Simulation summary

Formula  Space group  System  Method  Remark  Result
O_i in a-In$_2$O$_3$  -  mean over sites  r2SCAN + transition-state theory  a learned potential made the glass; not checked against measurements; it may sooner change its charge at most sites; a lower hop is often missed; leaves out hops that are too fast for the theory, which lowers the mean  log10(rate/s⁻¹) of the lowest-barrier onward hop of the spare oxide ion, q = -2, T = 100 °C 1.1; log10(rate/s⁻¹) of the lowest-barrier onward hop of the spare oxide ion, q = -2, T = 250 °C 4.5; log10(rate/s⁻¹) of the lowest-barrier onward hop of the spare oxide ion, q = -2, T = 400 °C 6.4
amorphous In-Ga-Zn oxide (In:Ga:Zn = 1:3:2)  -  O atom (neighbours Zn at 1.91 Å (which has 4 O), Zn at 1.94 Å (4 O), Zn at 1.97 Å (4 O), Zn at 2.01 Å (5 O)), defect-free, quenched sample 5, 1 eV broadening, energy scale calibrated to ZnO's measured peak  r2SCAN with a full core hole  not checked against measurements; a learned potential made the glass  absolute height of the 1st of 4 peaks in the oxygen K-edge absorption spectrum 0.81 Mb; oxygen K-edge photoabsorption cross section at peak 2 of 4 0.99 Mb; peak absorption cross section σ$_{peak}$ at the oxygen K edge (3rd peak out of 4) 0.60 Mb; σ$_{abs}$ at the 4th of 4 O K-edge maxima 0.63 Mb
AlH2(N(CH3)3) adsorbed on Al/Ru-terminated RuAl(110)  -  -  rev-vdW-DF2  -  shortest interfacial Al–Ru bond, adsorbate Al to surface Ru 2.35 Å; shortest bond from adsorbate Al to surface Al 2.72 Å; shortest interfacial H–Ru bond, adsorbate H to surface Ru 1.70 Å; Al-N bond length of the adsorbed species 2.02 Å; C-N bond length of the adsorbed species 1.49 Å; Al-H bond length of the adsorbed species 1.93 Å
OH-terminated α-cristobalite SiO$_2$(101) bearing 4.9 single Si–OH groups per square nanometer  -  Si atom (in H5N2Si; bonded to 2 H and N, and to O of the surface) of the adsorbed product of the step O-SiH3* + N2H4 → O-SiH2(NHNH2)* + H2 (earlier: SiH3(NiPr2) binds at O-H and loses NiPr2 as HNiPr2), coverage 0.61 per nm²  r2SCAN ΔSCF on r2SCAN+rVV10 geometries  its lab check passed, but had no case like this; the product may have lower forms  BE(Si 2p3/2) relative to E$_{vac}$ of the surface prior to adsorption (single-line experimental calibration) 107.43 eV; Si 2p3/2 core-level shift with respect to the substrate line -1.21 eV; ΔBE_initial(Si 2p3/2) vs. substrate peak -1.20 eV; final-state (screening) contribution to the Si 2p3/2 binding energy shift from the substrate line -0.01 eV
scandium trialuminide (Al$_3$Sc)  Pm$\bar{3}$m  freestanding (110) thin film (t = 1.3 nm), 9 atomic layers, both faces Al-terminated, with 4.2 N atoms/nm² adsorbed in an ordered layer on the top face, 300 K, current along [1-10]  r2SCAN  not checked against measurements  ballistic Landauer conductance per unit width at μ − E$_F$ = -0.2 eV 4.21 G₀/nm; ballistic Landauer conductance per unit width at μ − E$_F$ = -0.1 eV 4.68 G₀/nm; ballistic Landauer conductance per unit width at μ − E$_F$ = +0.1 eV 4.97 G₀/nm; ballistic Landauer conductance per unit width at μ − E$_F$ = +0.2 eV 5.00 G₀/nm
free-standing slab model of the anatase (I41/amd) TiO$_2$ (101) surface containing 6 cation layers  -  2×1 cell, bare, doped with 2 N for O and 1 O vacancy per 39 Å² cell, dopants in the second cation layer  r2SCAN+rVV10  not checked against measurements  mean change on doping in the bond vectors of cation layer 1, counted from the face near the dopants 0.08 Å; mean change on doping in the bond vectors of cation layer 2, counted from the face near the dopants 0.52 Å; mean change on doping in the bond vectors of cation layer 3, counted from the face near the dopants 0.07 Å; mean change on doping in the bond vectors of cation layer 4, counted from the face near the dopants 0.02 Å; mean change on doping in the bond vectors of cation layer 5, counted from the face near the dopants 0.01 Å; mean change on doping in the bond vectors of cation layer 6, counted from the face near the dopants 0.01 Å
Si(OSiH$_3$)(OH)$_2$–OH + H2O (aqueous Si–O cleavage, SiO$_2$ cluster model)  -  3 further explicit waters, in pure water, an alternative to the lowest path found, associative path  PBE0-D3(BJ)/SMD//B3LYP-D4  this method missed its lab check  Gibbs energy of activation at 25 °C taken as the largest increase from the reactants or any preceding minimum 79.2 kJ mol⁻¹
Ti$_2$AlC  P6$_3$/mmc  vacancy-mediated migration of Mg, on Al's site, paired with a vacancy of Al  optB86b-vdW on r2SCAN geometries  not checked against measurements  vacancy–solute binding energy, positive for attraction 0.02 eV
gaseous MoF5(NiPr2)  -  name: (diisopropylamido)pentafluoromolybdenum  G0W0@ωB97X-D3(BJ)//ωB97X-D3(BJ)  not checked against measurements  IE of occupied level 7, numbered from the top with degenerate levels merged 13.7 eV; IE of occupied level 8, numbered from the top with degenerate levels merged 13.8 eV; IE of occupied level 9, numbered from the top with degenerate levels merged 14.0 eV; IE of occupied level 10, numbered from the top with degenerate levels merged 14.3 eV; IE of occupied level 11, numbered from the top with degenerate levels merged 14.4 eV; IE of occupied level 12, numbered from the top with degenerate levels merged 14.6 eV
Sn at the Σ7(321)[$\bar{1}$11] symmetric tilt GB in fcc Ir  -  1.21 solute atoms per nm²  RPBE  the same calculation in r2SCAN missed its lab check  min. E$_{seg}$, E(most stable segregation site) − E(most stable site in bulk Ir) -0.80 eV
B-Lu co-doped h-BN-like AlN (4.17% B, 4.17% Lu of cation sites), constrained to be planar  -  stress-free, one quasi-random Al44B2Lu2N48 cell  r2SCAN+rVV10  not checked against measurements  a-axis lattice parameter 3.276 Å; c-axis lattice constant 4.233 Å
pristine TiN(100)  -  Cl atom (in CH3AlCl; bonded to Al, and to Ti of the surface) of the adsorbed product of the step AlMe2Cl → AlMeCl* + Me*, coverage 0.86 per nm²  PBEsol ΔSCF on r2SCAN+rVV10 geometries  its lab check passed, but had no case like this; the program warned about the relaxation's electronic state; the product may have lower forms  BE(Cl 2p3/2) relative to the Fermi edge with single-line experimental calibration 199.54 eV
gaseous P(SMe)3⁻  -  doublet, anion of: tris(methanethiolato)phosphine  ωB97X-D3(BJ)  -  zero-point energy 3.207 eV
TiTaN$_2$  I4$_1$/amd  vacancy-assisted diffusion of substitutional Pd on N sites, an ordered alloy  r2SCAN  -  Bader atomic charge of palladium in the transition-state configuration -1.15 e; local magnetic moment on Pd in the transition state 0 μ_B; relaxation volume at the saddle point 18.2 Å³; d$_{min}$(Pd-Ti) at the TS 2.32 Å; d$_{min}$(Pd-N) at the TS 2.32 Å; d$_{min}$(Pd-Ta) at the TS 2.43 Å
single Ta adatom on uncoated NiAl(110)  -  -  transition-state theory on rev-vdW-DF2 with r2SCAN+rVV10's prefactor  the same calculation in r2SCAN+rVV10 missed its lab check on barriers  site-to-site jump frequency per path along the second-easiest direction at 25 °C 1.1e-05 s⁻¹; site-to-site jump frequency per path along the second-easiest direction at 100 °C 0.039 s⁻¹; site-to-site jump frequency per path along the second-easiest direction at 250 °C 420 s⁻¹; site-to-site jump frequency per path along the second-easiest direction at 400 °C 72000 s⁻¹
surface reaction of adsorbed SiH$_4$ with adsorbed Br, giving adsorbed SiH$_3$ and HBr, on Si-terminated tetragonal WSi$_2$(112) carrying 6.4 pre-adsorbed Br per nm²  -  1.24 nm² cell  rev-vdW-DF2  the layer has a lower arrangement that the search missed; the barrier may be too high, as the path starts above the reactants' lowest state; the surface itself rearranges; the layer rearranges into a higher form than its reference, and a lower one may exist  length of the breaking Si-H bond in the transition state 1.82 Å; H-Br separation at the saddle point for the nascent bond 1.87 Å; abs(ν$_{imag}$) at the TS, rigid slab 686 1/cm; net Bader charge of the adsorbate at the transition state -0.27 e; ΔZPE‡ (forward) -0.10 eV
otherwise H-saturated Si(110)  -  reaction C2H2(g) → C2H2* (addition to dangling bonds; one C atom bonds to each site) at two top atoms that face each other across a trough (bare Ge and bare Ge), 1.25 nm² cell  r2SCAN+rVV10  not checked against measurements  energy of adsorption before reaction, with negative values for bound states -0.15 eV; reaction energy with the separated reactants as the zero of energy, to the product -2.22 eV
V_O with 2 N substituting for 2 adjacent O, near the amorphous Al$_2$O$_3$/amorphous InGaZnO$_4$ interface  -  0.6 Å into the amorphous Al2O3 from interface 1  r2SCAN  one site in one model; shallow levels aren't counted; involves a charge at which two N have bonded as N2 or its anion; includes a wider rearrangement of the stack  stable defect charge at E$_F$ − E$_V$ = 0, with E$_V$ that of a-InGaZnO$_4$ 6 e
gallium arsenide (GaAs)  -  nearest-neighbor $\mathrm{Vac_{Ga}}$–$\mathrm{As_{Ga}}$ pair, charge -2, spin 1/2, about Cs symmetry, nucleus: As with 3 Ga at 2.43 to 2.44 Å, 7.84 Å from the atom with the most spin  r2SCAN on HSE06 geometries  -  Voronoi atomic spin population ρ 0.018 electrons
vanadium disilicide (VSi$_2$)  P6$_2$22  randomly distributed Si vacancies, 5.8 per 100 lattice sites, or 9% of the Si sites, begun with parallel moments  r2SCAN on PBEsol geometries  this functional tends to overestimate metals' moments  density of states at the Fermi level 0.47 states/(eV atom)
gaseous BO2  -  name: boron dioxide  binary-encounter-Bethe (BEB) theory on Hartree-Fock orbitals with an ωB97M-V threshold  this method missed its lab check  peak electron-impact TICS 3.79 Å²
aluminum nitride (AlN)  -  nearest-neighbor $\mathrm{Zr_{Al}}$–$\mathrm{Ga_{Al}}$ pair, charge 0, spin 1/2, about Cs symmetry, nucleus: Zr with 5 N at 2.06 to 2.72 Å, part of the defect and with the most spin  PBEsol on HSE06 geometries  hardly checked against measurements for such a metal; the orbital term is left out, and may be large; the isotropic part lacks core polarization  ⁹¹Zr anisotropic hyperfine coupling constant b (A∥ = a + 2b) 16.9 MHz
zirconium nitride (ZrN)  Fm$\bar{3}$m  vacancy-mediated migration of In, on N's site, paired with a vacancy of N  r2SCAN  -  Bader atomic charge of indium in the transition-state configuration -1.47 e; local magnetic moment on In in the transition state 0 μ_B; relaxation volume at the saddle point 30.0 Å³; d$_{min}$(In-Zr) at the TS 2.50 Å; d$_{min}$(In-N) at the TS 3.15 Å
initially bare 4H-SiC(11-20), after adsorbing 3.7 HBr per nm²  -  1.07 nm² cell  r2SCAN+rVV10  from a provisional projection  ICOHP(H-C), mean for added H bonded to 1 C -8.00 eV; mean H-C bond order (ICOBI) for added H bonded to 1 C 0.87